formula; symmetry; system; theory; remark; effective phonon energy ħΩ in charge state +5, along the +5/+4 configuration coordinate [meV]; Franck–Condon energy EFC in final charge state +4, from the ground-state geometry of initial charge state +5 [eV]; mean number of phonons emitted (Huang–Rhys factor) on relaxing in charge state +4 from the charge +5 geometry; effective phonon energy ħΩ in charge state +4, along the +5/+4 configuration coordinate [meV]; 0 K emission peak width (FWHM) for capture of a CBM electron by the +5 charge state [eV]
monoclinic HfO2; P21/c, no. 14; Ir at an interstitial site (Ir_i), total magnetic moment 2 μB for q = +5 and 1 μB for q = +4; r2SCAN; "an unsure charge correction; one charge would lose its carrier to a band; such values missed their lab check"; 28; 0.81; 21; 30; 0.47